Cl-modified W(110) (14.2 Cl nm⁻² added to the bare surface), recoil ejection of Cl from the surface, topmost Cl, bonded to 1 surface W atom, initial velocity along the outward normal, 0.85 nm² supercell, T = 0 K by DFT-r2SCAN → length of its Cl-W bond to the surface (before the kick) 2.27 Å, Bader charge of the kicked Cl (before the kick) -0.41 e, mean Bader charge of the W bonded to it (before the kick) 1.96 e